Computed values

## ordered Mg$_{0.5}$Cd$_{0.5}$S$_{0.75}$Se$_{0.25}$ (Cmmm), ε$_{biax}$ = +2% in the (010) plane
DFT-r2SCAN results
calculated smallest direct gap: 0.505 eV

## SnSi3 (P-4m2), -3% biaxial strain in the (001) plane
PBE0 results
calculated smallest direct gap: 1.890 eV

## ordered Sc$_{0.6}$In$_{0.4}$N (C2/m)
DFT-HSE06 results
calculated smallest direct gap: 2.873 eV

## Mg4Cd3O7 (R-3m)
DFT-PBE results
calculated smallest direct gap: 0.708 eV